First-principles data

optB88-vdW predicts that TaWS₄ (Pmma) has a DOS near EF (about ±0.4 eV) of 0.406 states/eV per atom.
DFT-LDA gives substitutional Co in hexagonal close-packed Ru (2.78% Co doping) (remark: doubtful: the k-mesh, or the interpolation on it, may be too coarse) a DOS near EF (about ±0.4 eV) of 0.839 states/eV per atom.
GGA-PBEsol predicts that CoAgCu (P3m1) (remark: not the ground state) has a DOS near EF (about ±0.4 eV) of 0.858 states/eV per atom, a spin polarisation of the electronic states near the Fermi level of -63.06 % and a maximum atom-resolved spin moment of 1.677 μ_B.
vdW-DF-C09 predicts that RhMnS4 (P21/c) (remark: doubtful) has a DOS near EF (about ±0.4 eV) of 0.170 states/eV per atom.
r²SCAN gives a neutral Ni monovacancy in nickeline (NiAs) (P6₃/mmc) (calculated in a cell of 32 atoms) a DOS near EF (about ±0.4 eV) of 0.534 states/eV per atom.
DFT-LDA predicts that Au at the Rh position in RhAl₃ (Pm3̄m) (site fraction 1/8) has a DOS near EF (about ±0.4 eV) of 0.353 states/eV per atom.
GGA-PBEsol predicts that B2 IrAl (remark: doubtful) has a DOS near EF (about ±0.4 eV) of 0.253 states/eV per atom.
GGA-PBE predicts that ZrRuO₄ (I4₁md) has a DOS near EF (about ±0.4 eV) of 0.535 states/eV per atom.
r²SCAN predicts that Ni substituting for Si (14-fold site) in HfTiSi4 (F222) (1 in 24) has a DOS near EF (about ±0.4 eV) of 0.407 states/eV per atom.
r²SCAN gives a neutral N vacancy in MoW2N3 (R32) (24-atom cell) a DOS near EF (about ±0.4 eV) of 0.431 states/eV per atom.
GGA-PBEsol predicts that a neutral Ag vacancy (site 1 of 3) in Au3Ag5 (P-6m2) (24-atom cell) has a DOS near EF (about ±0.4 eV) of 0.288 states/eV per atom.
vdW-DF-C09 predicts that Bi at the Fe position in hercynite (FeAl₂O₄) (site fraction 1/4) (remark: doubtful) has a DOS near EF (about ±0.4 eV) of 0.355 states/eV per atom and a spin polarisation of the electronic states near the Fermi level of -40.07 %.
GGA-PBE predicts that fluorite-type LuH2 (Fm-3m) has a DOS near EF (about ±0.4 eV) of 0.195 states/eV per atom.
GFN1-xTB (tight binding) predicts that Ge at the B position (site 3 of 5) in GaB₅P₃As₃ (P3m1) (site fraction 1/15) has a DOS near EF (about ±0.4 eV) of 0.087 states/eV per atom.
GGA-PBEsol gives Zn at the Fe position (site 3 of 4) in Fe₅Ni₃ (C222) (10% Zn doping, in-plane biaxial strain of +2%, (001) orientation (pseudocubic {110})) a DOS near EF (about ±0.4 eV) of 0.984 states/eV per atom, a spin polarisation of the electronic states near the Fermi level of -45.03 %, a total spin moment per cell of 26.21 μ_B and a maximum atom-resolved spin moment of 2.565 μ_B.
GGA-PBEsol predicts that Zr2TiN3 (P-3m1) has a DOS near EF (about ±0.4 eV) of 0.347 states/eV per atom.